Compound & Space group & Case & Method & Remark & Result & experimental value \\
\hline
C$_{15}$H$_{10}$O$_{2}$ & P$\bar{1}$, triclinic & - & rVV10 & - & calculated E$_{g}$^dir 1.685 eV & - \\
Ca$_{2}$BiPO$_{6}$ & Cmc2$_{1}$, orthorhombic & - & HSE06 & - & calculated E$_{g}$^dir 4.755 eV & - \\
beta-Zn$_{2}$V$_{2}$O$_{7}$ & C2/m, monoclinic & shear strain of +3.6% between the [010] and [100] directions & DD-RSH-CAM & - & calculated E$_{g}$^dir 5.560 eV & - \\
Pt$_{3}$NiS$_{8}$ & R$\bar{3}$m, rhombohedral & +1.6% biaxial strain parallel to (10$\bar{1}$0) & rev-vdW-DF2 & doubtful: the gap is so narrow that the bands may be crossed or inverted & calculated E$_{g}$^dir 0.269 eV & - \\
SrNiSeO$_{6}$ & P312, trigonal & cell parameters taken from SrNiTeO$_{6}$ & HSE06 & - & calculated E$_{g}$^dir 2.886 eV & - \\
TiMo$_{2}$S$_{6}$ & Cm, monoclinic & - & HSE06+D3(BJ) & - & calculated E$_{g}$^dir 0.561 eV & - \\
Pb$_{2}$YSbO$_{6}$ & Fm$\bar{3}$m, cubic & - & HSE06 & - & calculated E$_{g}$^dir 3.634 eV; median optical transition energy 7.607 eV & - \\
Mg$_{2}$SnSiN$_{4}$ & I$\bar{4}$2m, tetragonal & at 4.5 gigapascals & HSE06 & - & calculated E$_{g}$^dir 3.453 eV; m$_{h}$* (harmonic average over directions) 1.309 m_e & - \\
zinc-blende CdS & - & shear strain of +0.75% between the [110] and [001] directions & HSE06 & - & calculated E$_{g}$^dir 2.081 eV; m$_{h}$* (harmonic average over directions) 0.369 m_e; strain energy 0.131 meV/atom; shear stress 0.208 GPa & unstrained CdS (P63mc): hole mass = 0.8 m_e (density-of-states); unstrained CdS (sphalerite, F-43m): band gap = 2.4 eV \\
Mg$_{2}$ZnSe$_{2}$Te & I$\bar{4}$m2, tetragonal & shear strain of +2.25% between the [100] and [001] directions & RS-DDH & doubtful: differences from other cells or methods may come from unequal k-meshes, smearings or other settings & calculated E$_{g}$^dir 2.810 eV & - \\
Ba$_{2}$PbTiO$_{6}$ & Fm$\bar{3}$m, cubic & - & HSE06 & - & calculated E$_{g}$^dir 2.993 eV & - \\
C$_{12}$H$_{12}$N$_{2}$Te$_{2}$ & P$\bar{1}$, triclinic & - & HSE06+D3(BJ) & - & calculated E$_{g}$^dir 2.147 eV; m$_{h}$* (harmonic average over directions) 1.312 m_e & - \\
Ga$_{2}$Se$_{2}$Te & I4$_{1}$md, tetragonal & -0.5% biaxial strain parallel to (100) & HSE06 & - & calculated E$_{g}$^dir 2.694 eV; m$_{h}$* (harmonic average over directions) 0.484 m_e; strain energy 0.053 meV/atom; average in-plane normal stress (+ tensile, − compressive) -0.299 GPa & - \\
Ca4Cd2As2BiSb & Cm & on the lattice of Ca4Mg2As2BiSb & r²SCAN & - & calculated E$_{g}$^dir 0.846 eV & - \\
CaSbAsO$_{6}$ & P312, trigonal & - & GW (G₀W₀@r2SCAN) & - & calculated E$_{g}$^dir 6.047 eV & - \\
MgPb$_{4}$S$_{3}$Se$_{2}$ & I4/mmm, tetragonal & - & HISS+SOC & - & calculated E$_{g}$^dir 0.996 eV & - \\